Crystal & Space group & System & Theory & Remark & Result & measured \\
\hline
BaPbNb2O6 & Fm-3m & neutral Ba interstitial, 30-atom cell & r²SCAN & - & density of states within about 0.4 eV of the Fermi energy 0.329 states/eV per atom & - \\
ordered MoS$_{0.75}$Te$_{1.25}$ & - & ultrathin sheet & GGA-PBEsol & - & density of states within about 0.4 eV of the Fermi energy 0.345 states/eV per atom & - \\
orthorhombic Ru-Cu-Al compound RuCu$_2$Al$_3$ & #51 & gallium at the aluminum position (next to 6 Al, 4 Cu and 4 Ru), 1 out of 12 & r²SCAN & - & density of states within about 0.4 eV of the Fermi energy 0.294 states/eV per atom & - \\
cubic Laves phase Pd$_2$Sr & #227 & cobalt at the palladium position, 1 out of 16 & WC & - & density of states within about 0.4 eV of the Fermi energy 0.569 states/eV per atom & - \\
pyrite iron diselenide & - & - & GGA-PBEsol & doubtful & density of states within about 0.4 eV of the Fermi energy 0.177 states/eV per atom & - \\
pyrite palladium diselenide & - & - & PW91 & - & density of states within about 0.4 eV of the Fermi energy 0.560 states/eV per atom & - \\
rhombohedral BFO & #161 & - & GGA-PBEsol & not the ground state & density of states within about 0.4 eV of the Fermi energy 0.602 states/eV per atom; electron spin polarization in an energy window around E$_F$ -57.78 %; largest on-site spin moment 2.795 μ_B & ordered moment = 3.75 μB (R3c, for Fe) \\
trigonal ordered PtS$_{0.75}$Se$_{1.25}$ & #156 & - & GGA-PBE & - & density of states within about 0.4 eV of the Fermi energy 0.212 states/eV per atom & - \\
tetragonal Ni$_6$GaSi (nickel gallium silicide) & #123 & platinum at the nickel position (next to 8 Ni and 4 Si), x_Pt = 4.17% & GGA-PBEsol & doubtful & density of states within about 0.4 eV of the Fermi energy 0.724 states/eV per atom; electron spin polarization in an energy window around E$_F$ -16.43 % & - \\
Ru2Ir5Co5 & P3m1 & Pt substituting for Ir (site 1 of 5), 20% Pt & GGA-PBEsol & doubtful & density of states within about 0.4 eV of the Fermi energy 1.142 states/eV per atom; electron spin polarization in an energy window around E$_F$ -9.96 %; M$_{tot}$ per cell 7.845 μ_B & - \\
cubic CuZnH$_3$ (copper zinc hydride) & #221 & - & GGA-PBE & - & density of states within about 0.4 eV of the Fermi energy 0.217 states/eV per atom; C$_{11}$ 59.20 GPa; C$_{12}$ 76.05 GPa; C$_{44}$ -41.30 GPa & - \\
trigonal MoHf$_2$SiC$_4$ & #156 & boron at the carbon position (next to 1 Hf and 3 Mo), 1 out of 16 & GGA-PBE & - & density of states within about 0.4 eV of the Fermi energy 0.284 states/eV per atom & - \\
AgCd2AlTe4 & Pmm2 & neutral Te vacancy (next to 2 Al and 2 Cd), 32-atom cell & r²SCAN & doubtful: the average over energy may be far from the value at the Fermi level itself, and can even change the other way & density of states within about 0.4 eV of the Fermi energy 0.027 states/eV per atom & - \\
MnP-type palladium monogermanide & - & - & r²SCAN & - & density of states within about 0.4 eV of the Fermi energy 0.274 states/eV per atom & - \\
hexagonal TiMo$_3$N$_4$ (titanium molybdenum nitride) & #187 & antimony at the molybdenum position (site 2 of 2), 1 out of 12 & GGA-PBEsol & - & density of states within about 0.4 eV of the Fermi energy 0.416 states/eV per atom & - \\
half-Heusler SnAuMg & - & neutral tin vacancy, 24-atom host supercell & GGA-PBE & doubtful & density of states within about 0.4 eV of the Fermi energy 0.349 states/eV per atom & - \\